DFT results

Within PBEsol, gold replacing nickel (next to 2 Cu, 6 Fe and 4 Ni) in Fe5Ni6Cu [Cmmm] (1 in every 18 substituted) is found to have a density of electronic states g(E) within roughly 0.4 eV on either side of the Fermi level of 0.822 states/eV per atom, an electron spin polarization in an energy window around EF of -42.33 %, a total spin moment per cell of 49.44 Bohr magnetons and a maximum site-projected spin moment of 2.648 Bohr magnetons.
Within SCAN, a neutral gold vacancy in Au3Ag [P63/mmc] (24 atoms/cell) is found to have a density of electronic states g(E) within roughly 0.4 eV on either side of the Fermi level of 0.260 states/eV per atom.
VNbO4 [I-4m2] was studied in r2SCAN, where its density of electronic states g(E) within roughly 0.4 eV on either side of the Fermi level equals 0.380 states/eV per atom, its electron spin polarization in an energy window around EF equals 91.04 % and its maximum site-projected spin moment equals 1.603 Bohr magnetons.
Within PBEsol, a neutral nickel antisite on the gallium site (4-fold site) in SrPtNiGa2 [P4/nmm] (30 atoms/cell) is found to have a density of electronic states g(E) within roughly 0.4 eV on either side of the Fermi level of 0.551 states/eV per atom.
Within optB88-vdW, antimony replacing aluminum in B2 IrAl (1 in every 16 substituted) is found to have a density of electronic states g(E) within roughly 0.4 eV on either side of the Fermi level of 0.547 states/eV per atom.
Within HSE06, manganese replacing titanium in Heusler TiCu2Al (1 in every 8 substituted) is found to have a density of electronic states g(E) within roughly 0.4 eV on either side of the Fermi level of 0.261 states/eV per atom, an electron spin polarization in an energy window around EF of 4.71 %, a total spin moment per cell of 4.766 Bohr magnetons and a maximum site-projected spin moment of 4.233 Bohr magnetons.
Vanadium replacing tungsten (site 2 of 2) in W2Ru3Co3 [P-6m2] (1 in every 6 substituted) was studied in r2SCAN, where its density of electronic states g(E) within roughly 0.4 eV on either side of the Fermi level equals 0.910 states/eV per atom.
Within r2SCAN, Sn substituting for In in HfPdIn [P31m] (1 in 9) is found to have a density of electronic states g(E) within roughly 0.4 eV on either side of the Fermi level of 0.447 states/eV per atom.
Ta11Nb [Cmmm] was studied in r2SCAN, where its density of electronic states g(E) within roughly 0.4 eV on either side of the Fermi level equals 1.268 states/eV per atom.
Within r2SCAN, chromium replacing vanadium in VMoRu [P4/nmm] (1 in every 8 substituted) is found to have a density of electronic states g(E) within roughly 0.4 eV on either side of the Fermi level of 0.740 states/eV per atom.
Pd substituting for Au (7-fold site) in Au3Sn2Sb2 [C2/m] (1 in 12) was studied in PBEsol, where its density of electronic states g(E) within roughly 0.4 eV on either side of the Fermi level equals 0.419 states/eV per atom.
Ta substituting for Ru in hcp Ru [P63/mmc] (1 in 36) was studied in HSE06, where its density of electronic states g(E) within roughly 0.4 eV on either side of the Fermi level equals 0.622 states/eV per atom.
Within SG4, Nb2MoRu4Ag [P4/mmm] is found to have a density of electronic states g(E) within roughly 0.4 eV on either side of the Fermi level of 0.762 states/eV per atom.
Within vdW-DF-cx, a neutral zinc antisite on the iridium site in YIrZn [Cmcm] (36 atoms/cell) is found to have a density of electronic states g(E) within roughly 0.4 eV on either side of the Fermi level of 0.487 states/eV per atom.
FePt3Ni12 [I4/mmm] was studied in PBEsol, where its density of electronic states g(E) within roughly 0.4 eV on either side of the Fermi level equals 1.340 states/eV per atom, its electron spin polarization in an energy window around EF equals -49.82 % and its maximum site-projected spin moment equals 2.944 Bohr magnetons.
A neutral palladium vacancy (site 3 of 4) in LaHf2Pd9 [P4/mmm] (24 atoms/cell) was studied in r2SCAN, where its density of electronic states g(E) within roughly 0.4 eV on either side of the Fermi level equals 0.133 states/eV per atom.
Neutral interstitial selenium in CaCu2Sb2O4Se2 [I4/mmm] (44 atoms/cell) was studied in HSE06+D3(BJ), where its density of electronic states g(E) within roughly 0.4 eV on either side of the Fermi level equals 0.207 states/eV per atom.
Within HSE06, ZrNi2Ge3 [I4/mmm] is found to have a density of electronic states g(E) within roughly 0.4 eV on either side of the Fermi level of 0.276 states/eV per atom.
NbCo [P63/mmc] was studied in BEEF-vdW, where its density of electronic states g(E) within roughly 0.4 eV on either side of the Fermi level equals 1.219 states/eV per atom.
Lithium replacing aluminum in PdAl2 [Fm-3m] (1 in every 32 substituted) was studied in r2SCAN (remark: doubtful), where its density of electronic states g(E) within roughly 0.4 eV on either side of the Fermi level equals 0.344 states/eV per atom.
Within LDA, a neutral oxygen vacancy (2-fold site) in K3Mn2O8 [R-3m] (26 atoms/cell) is found to have a density of electronic states g(E) within roughly 0.4 eV on either side of the Fermi level of 0.532 states/eV per atom, an electron spin polarization in an energy window around EF of 46.80 %, a total spin moment per cell of 3.953 Bohr magnetons and a maximum site-projected spin moment of 2.006 Bohr magnetons.
Arsenic replacing germanium (next to 3 Ge, 5 Mo and 2 Si) in Mo3Ge4Si2 [C2/m] (1 in every 12 substituted) was studied in r2SCAN, where its density of electronic states g(E) within roughly 0.4 eV on either side of the Fermi level equals 0.186 states/eV per atom.
A neutral tungsten vacancy (site 1 of 3) in NbW3SSe7 [Pm] (24 atoms/cell) was studied in optB88-vdW (remark: doubtful: the cell, or its vacuum, may be too small for this result), where its density of electronic states g(E) within roughly 0.4 eV on either side of the Fermi level equals 0.202 states/eV per atom.
TaMo4CN4 [P3m1] was studied in WC, where its density of electronic states g(E) within roughly 0.4 eV on either side of the Fermi level equals 0.407 states/eV per atom.